Simulation summary

Task: estimate the r2SCAN+D3(BJ) result for MoW₂ZrS₆Te₂ (Imm2).
Answer: average nearest-neighbor distance around Mo (CN = 3) 2.430 angstrom